Computed values

crystal, symmetry, case, functional, "near-Fermi-level density of states (DOS, window half-width ≈ 0.4 eV) [states/eV per atom]"
Ni6In2N, P4/mmm, "neutral hydrogen interstitial (H_i), simulation box of 36 atoms", r2SCAN+rVV10, 0.662